Simulation summary

According to HSE06, a Te dopant on an O site in bixbyite indium oxide (charge +1, spin 1/2, about C1 symmetry, nucleus: In with 6 O at 2.13 to 2.22 Å, 5.51 Å from the atom with the most spin) (remark: this charge is never the stable one; the isotropic part lacks core polarization) has an isotropic ¹¹⁵In hyperfine coupling a of 48.7 MHz and an axial ¹¹⁵In hyperfine coupling b (A∥ = a + 2b) of 1.61 MHz.